Computed values

K2SbAsF10 (P1) / HSE06 / calculated band gap: 5.00 eV
Cs2La2ThTi2O10 (I4/mmm) / r2SCAN / density: 6.22 g/cm³ / energy above competing phases: 52 meV/atom / cohesive energy: 6.46 eV/atom
Ba3HfSn2O9 (P4/mmm) / r2SCAN / shear modulus: 105 GPa / Young's modulus: 259 GPa
(10-2)-oriented InGa4As5 surface (P21) / r2SCAN+rVV10 / surface energy: 0.74 J/m2
TlGa8Br8Cl7 (P1) / rev-vdW-DF2 / volume: 30.5 Å³/atom
(010)-oriented Cs2ZrSnTe4 surface (P2/m) / r2SCAN+rVV10 / surface energy: 0.32 J/m2
NiGaSi (F-43m), interstitial H / r2SCAN (remark: in a cell of 12 atoms, sensitive to the k-mesh) / binding energy of one added H atom: -0.98 eV
PdPtSi2 (Pmn21) / r2SCAN / shear modulus: 76 GPa / Young's modulus: 200 GPa
Cu3B2O6 (Cmmm) / r2SCAN+U+rVV10 / net moment: 0.00 μB/atom
delta-dinickel silicide / r2SCAN, from the Fermi surface / mean plasma frequency: 4.40 eV; vs lab value: plasma energy 2.4 eV (optical)
PrAlO3 (praseodymium aluminate) (I4/mcm) / r2SCAN (remark: 4f levels left out) / calculated band gap: 3.68 eV
hexagonal cadmium telluride / r2SCAN+rVV10 / bulk modulus: 42 GPa; vs lab value: CdTe (4-coordinated): bulk modulus 42 GPa
(110)-oriented ScVRu2 surface (Fm-3m) / r2SCAN / surface energy: 2.41 J/m2
Li2Ba2Mg2Al2GeSiN8 (C2) / r2SCAN / electronic permittivity by r2SCAN: 4.92
ScZr3O (Pm-3m) / r2SCAN / energy of formation: -1.15 eV/atom
Ag6Hg3In2 (P-3) / r2SCAN / density: 10.89 g/cm³ / cohesive energy: 2.13 eV/atom / states at Fermi level: 0.306 per eV per atom
Li6InN3 (P-1) / r2SCANh / volume: 10.7 Å³/atom
CuZn2RhO4 (P-3m1) / HSE06 / energy of formation: -1.17 eV/atom
(0001)-oriented Si3Te4 surface (R-3m) / r2SCAN+rVV10 / surface energy: 0.18 J/m2
Zr5TlC4Sb (P-6m2) / r2SCAN / density: 7.45 g/cm³ / energy above competing phases: 22 meV/atom / cohesive energy: 6.63 eV/atom / states at Fermi level: 0.26 per eV per atom
Be3WN4 (P-3m1) / r2SCAN / density: 5.88 g/cm³ / energy above competing phases: 23 meV/atom / cohesive energy: 5.77 eV/atom
B2SO6 (Ibam) / r2SCAN+rVV10 / net moment: 0.00 μB/atom
Hf3Ni3Sb4 (I-43d), neutral Ni vacancy / r2SCAN / change of the net moment by a vacancy: 0.00 μB
LiMg3IrPtGa2 (P-4m2), (111) surface / r2SCAN+rVV10 / surface energy: 1.20 J/m2